HSE03 gives trigonal silver aluminum selenide (AgAlSe$_{2}$) (P3m1, #156) a computed min. direct gap of 1.811 eV. When AgAlSe2 (chalcopyrite, I-42d) is measured, the band gap is 2.55 eV.

B1WC gives tetragonal ordered InP$_{0.8}$As$_{0.2}$ (I-4m2, #119) a computed min. direct gap of 0.975 eV.

vdW-DF-cx predicts that rhombohedral Sr$_{2}$NF (R-3m, #166) (at the lattice parameters of Ba$_{2}$NF) has a computed min. direct gap of 1.214 eV.

SCAN0 predicts that Mo3S3Se2Te (Cm) (+0.75% biaxial strain in the (001) plane) has a computed min. direct gap of 2.595 eV.

HSE06 hybrid DFT gives orthorhombic lutetium oxide (LuO$_{2}$) (Immm, #71) a computed min. direct gap of 5.266 eV.

HSE06+D3(BJ) gives monoclinic ScSb$_{2}$Se$_{2}$S$_{2}$Br (C2/m, #12) (ε_[010] = -2%, uniaxial) a computed min. direct gap of 1.911 eV, an energy difference ΔE with respect to the unstrained lattice of 2.602 meV per atom and a tension-positive uniaxial stress of -1.810 GPa.

AM05 predicts that tetragonal lithium silver gallium telluride (LiAgGa$_{2}$Te$_{4}$) (I-42m, #121) has a computed min. direct gap of 0.335 eV.

HSE06 hybrid DFT predicts that orthorhombic scandium oxide (ScO$_{2}$) (Immm, #71) has a computed min. direct gap of 5.029 eV.